the V_SiH_2 complex near the SiO2/Si0.75Ge0.25(001) interface with the Si0.75Ge0.25 strained to Si (0.9 Å into the Si0.75Ge0.25 from interface 1) was studied in HSE (remark: one site in one model; the defect moves or rebonds away from this site; includes a wider rearrangement of the stack; not checked against measurements), where its binding energy (positive if bound) relative to 2 separate atoms of interstitial H 8.3 Å into the Si0.75Ge0.25 (Fermi level at the VBM of Si0.75Ge0.25) equals 3.42 eV, its binding energy (positive if bound) relative to 2 separate atoms of interstitial H 8.3 Å into the Si0.75Ge0.25 (Fermi level at mid-gap of Si0.75Ge0.25) equals 4.33 eV and its binding energy (positive if bound) relative to 2 separate atoms of interstitial H 8.3 Å into the Si0.75Ge0.25 (Fermi level at the CBM of Si0.75Ge0.25) equals 3.15 eV.